At the HSE06 level, Mn₂CoSn (F-43m) (+1% biaxial strain parallel to (111)) shows a calculated bandgap of 0.0 eV.